Simulation summary

At the PET-MAD-S 1.6 (machine-learned potential) level, tetragonal Cs$_4$Na$_4$PoTe$_3$ (space group #107) shows an isotropic shear modulus μ (Hill approximation) of 7.67 GPa, a VRH-averaged elastic modulus E of 19.70 GPa, a highest phonon frequency at q = 0 for the cell used in the calculation of 181.0 1/cm, a mixing energy relative to CsNaPo and CsNaTe in the P4/nmm structure of 0.450 meV/atom, a Poisson's ratio (Hill) of 0.283 and a polycrystalline longitudinal elastic wave velocity v$_l$ of 2.477 km s⁻¹.
At the PET-OMat-S (machine-learned potential) level, rhombohedral ordered In$_{0.2}$Al$_{0.8}$P$_{0.4}$As$_{0.6}$ (space group #160) shows an isotropic shear modulus μ (Hill approximation) of 37.87 GPa, a VRH-averaged elastic modulus E of 95.65 GPa, an elastic stiffness coefficient c$_{11}$ of 122.9 GPa, an elastic stiffness coefficient c$_{12}$ of 41.66 GPa, an elastic stiffness coefficient c$_{13}$ of 34.75 GPa and an elastic stiffness coefficient c$_{33}$ of 137.0 GPa.
At the PBEsol level, reidite (ZrSiO$_4$) shows an isotropic shear modulus μ (Hill approximation) of 110.0 GPa, a VRH-averaged elastic modulus E of 286.8 GPa, an elastic stiffness coefficient c$_{11}$ of 436.9 GPa, an elastic stiffness coefficient c$_{12}$ of 193.3 GPa, an elastic stiffness coefficient c$_{13}$ of 153.8 GPa and an elastic stiffness coefficient c$_{33}$ of 342.2 GPa. In the lab, ZrSiO4 (phase not stated) shows a shear modulus of 109 GPa (isotropic average). In the lab, ZrSiO4 (zircon, I41/amd) shows a Young's modulus of 210 GPa.
According to SevenNet-0 (machine-learned potential), rhombohedral InCu$_2$Sn$_4$ (space group #166) has an isotropic shear modulus μ (Hill approximation) of 10.02 GPa, a VRH-averaged elastic modulus E of 28.08 GPa, an elastic stiffness coefficient c$_{11}$ of 60.23 GPa, an elastic stiffness coefficient c$_{12}$ of 40.51 GPa, an elastic stiffness coefficient c$_{13}$ of 42.27 GPa and an elastic stiffness coefficient c$_{33}$ of 55.06 GPa.
At the rigid-ion Morse (force field) level, orthorhombic Ba$_2$GeO$_4$ (space group #70) shows an isotropic shear modulus μ (Hill approximation) of 10.49 GPa, a VRH-averaged elastic modulus E of 29.54 GPa, a Poisson's ratio (Hill) of 0.408, a polycrystalline longitudinal elastic wave velocity v$_l$ of 3.615 km s⁻¹, a speed of sound (shear waves, polycrystal) of 1.426 km s⁻¹ and a Debye temperature derived from elastic moduli of 180.6 K.
At the PET-OMat-S+D3(BJ) (machine-learned potential) level, tetragonal RbPN$_2$ (space group #140) shows an isotropic shear modulus μ (Hill approximation) of 9.43 GPa, a VRH-averaged elastic modulus E of 24.30 GPa, an elastic stiffness coefficient c$_{11}$ of 48.20 GPa, an elastic stiffness coefficient c$_{12}$ of 10.41 GPa, an elastic stiffness coefficient c$_{13}$ of 12.01 GPa and an elastic stiffness coefficient c$_{33}$ of 20.49 GPa.
According to PET-OMAD-S+D3(BJ) (machine-learned potential), tetragonal Al$_4$NPAs$_2$ (space group #82) has an isotropic shear modulus μ (Hill approximation) of 45.52 GPa, a VRH-averaged elastic modulus E of 118.5 GPa, an elastic stiffness coefficient c$_{11}$ of 139.9 GPa, an elastic stiffness coefficient c$_{12}$ of 80.21 GPa, an elastic stiffness coefficient c$_{13}$ of 80.35 GPa and an elastic stiffness coefficient c$_{33}$ of 137.2 GPa.
At the PBEsol level, hexagonal BaAs (space group #187) shows an isotropic shear modulus μ (Hill approximation) of 16.59 GPa, a VRH-averaged elastic modulus E of 43.08 GPa, an elastic stiffness coefficient c$_{11}$ of 67.50 GPa, an elastic stiffness coefficient c$_{12}$ of 41.34 GPa and an elastic stiffness coefficient c$_{13}$ of 15.31 GPa.
According to PET-MAD-S 1.6+D3(BJ) (machine-learned potential), cubic MgTiF$_6$ (space group #225) has an isotropic shear modulus μ (Hill approximation) of 44.61 GPa, a VRH-averaged elastic modulus E of 113.5 GPa, an elastic stiffness coefficient c$_{11}$ of 214.5 GPa, an elastic stiffness coefficient c$_{12}$ of 17.38 GPa, an elastic stiffness coefficient c$_{44}$ of 24.53 GPa and a Poisson's ratio (Hill) of 0.272.
According to PET-OMat-S (machine-learned potential), TiCo2Al3 (space group P4/mmm) has an isotropic shear modulus μ (Hill approximation) of 92.21 GPa, a VRH-averaged elastic modulus E of 227.8 GPa, an elastic stiffness coefficient c$_{11}$ of 238.4 GPa, an elastic stiffness coefficient c$_{12}$ of 83.44 GPa, an elastic stiffness coefficient c$_{13}$ of 108.4 GPa and an elastic stiffness coefficient c$_{33}$ of 212.1 GPa.
According to PBEsol, monoclinic Pb$_2$MgSn$_3$Se$_6$ (space group #12) has an isotropic shear modulus μ (Hill approximation) of 27.53 GPa, a VRH-averaged elastic modulus E of 70.21 GPa, a Poisson's ratio (Hill) of 0.275, a polycrystalline longitudinal elastic wave velocity v$_l$ of 3.647 km s⁻¹ and a speed of sound (shear waves, polycrystal) of 2.032 km s⁻¹.
At the PET-OMat-S (machine-learned potential) level, cubic Li$_9$NSe$_3$ (space group #221) shows an isotropic shear modulus μ (Hill approximation) of 29.63 GPa, a VRH-averaged elastic modulus E of 71.27 GPa, an elastic stiffness coefficient c$_{11}$ of 72.13 GPa, an elastic stiffness coefficient c$_{12}$ of 23.82 GPa, an elastic stiffness coefficient c$_{44}$ of 33.97 GPa and a Poisson's ratio (Hill) of 0.203.
According to PET-OMAD-S (machine-learned potential), orthorhombic FeS$_2$ (at a pressure of 4 GPa) has an isotropic shear modulus μ (Hill approximation) of 130.4 GPa, a VRH-averaged elastic modulus E of 313.8 GPa, a Poisson's ratio (Hill) of 0.203, a polycrystalline longitudinal elastic wave velocity v$_l$ of 8.181 km s⁻¹, a speed of sound (shear waves, polycrystal) of 4.993 km s⁻¹ and a Debye temperature derived from elastic moduli of 703.7 K. When FeS2 (cubic, Pa-3) at ambient pressure is measured, the Debye temperature is 630 K (calorimetric). When FeS2 (pyrite, Pa-3) at ambient pressure is measured, the shear modulus is 132.5 GPa (isotropic polycrystalline average), the Young's modulus is 299.9 GPa, the Poisson's ratio is 0.16, the longitudinal speed of sound is 8000 m/s (average P-wave velocity of mineral) and the transverse speed of sound is 5.18 km/s.
According to PET-OMat-S (machine-learned potential), trigonal ordered AlAs$_{0.75}$Sb$_{0.25}$ (space group #156) has an isotropic shear modulus μ (Hill approximation) of 34.22 GPa, a VRH-averaged elastic modulus E of 86.22 GPa, an elastic stiffness coefficient c$_{11}$ of 106.7 GPa, an elastic stiffness coefficient c$_{12}$ of 37.94 GPa, an elastic stiffness coefficient c$_{13}$ of 30.91 GPa and an elastic stiffness coefficient c$_{33}$ of 126.2 GPa.
At the PET-OMat-S (machine-learned potential) level, orthorhombic Ti$_3$Ta$_2$NbMn$_3$Ru$_3$ (space group #35) shows an isotropic shear modulus μ (Hill approximation) of 97.43 GPa, a VRH-averaged elastic modulus E of 253.1 GPa, a highest phonon frequency at q = 0 for the cell used in the calculation of 323.3 1/cm, a mixing energy relative to TiNbMnRu and TiTaMnRu in the P4mm structure of 0.821 meV/atom, a Poisson's ratio (Hill) of 0.299 and a polycrystalline longitudinal elastic wave velocity v$_l$ of 5.789 km s⁻¹.
According to PET-MAD-S 1.6 (machine-learned potential), cubic RuZn$_6$ (space group #225) has an isotropic shear modulus μ (Hill approximation) of 68.70 GPa, a VRH-averaged elastic modulus E of 170.2 GPa, an elastic stiffness coefficient c$_{11}$ of 172.1 GPa, an elastic stiffness coefficient c$_{12}$ of 76.77 GPa, an elastic stiffness coefficient c$_{44}$ of 87.78 GPa and a Poisson's ratio (Hill) of 0.239.